Computed values

r²SCAN gives the (100) surface of Sn2SiGe3 (Imm2) (4.2 Å film, hydrogen-capped) a conduction band minimum below the vacuum level of 3.57 eV.

GGA-PBE gives a neutral Mg self-interstitial (Mgᵢ) in ordered MgS₀.₅Se₀.₅ (R3̄m) (28-atom supercell) a largest displacement magnitude among host-lattice atoms of 0.801 Å.

HSE predicts that a sheet of HfSn2S4Se2 has a calculated largest gap near EF of 1.508 eV and a calculated energy gap between occupied and unoccupied states of 1.508 eV.

LDA gives Bi substituting for Mo in WMoS4 (P-3m1) (1 in 8) a maximum local spin moment of 0.174 μB.

LDA gives a sheet of CdZnCl2Br2 (Cm) (2 layers) an ionization potential of 7.35 eV.

In the lab, bulk In0.5Ga0.5Sb (alloy, F-43m) shows a band gap of 0.43 eV. GGA-PBEsol predicts that the (112̄0) surface of CuPt-ordered In₀.₅Ga₀.₅Sb (R3m) (8.9 Å slab) has a calculated band gap of 0.62 eV.

GGA-PBE predicts that Ni substituting for Fe (next to 8 Fe) in Fe3Al (Fm-3m) (1 in 24) has a lattice constant a of 5.736 Å, an average distance from the dopant site to its 8 nearest neighbors of 2.480 Å and a relative variation of the volume per atom of -0.121 %.

GGA-PBEsol gives In₃Sc₂YN₆ (P3m1) a lattice constant a of 3.293 Å and a c-axis lattice parameter of 15.83 Å.